crystal & space group & functional & remark & formation energy [eV per atom] \\
\hline
rhombohedral O3 Ti1 V1 & R3c & PBEsol & not the ground state; doubtful & -2.71 \\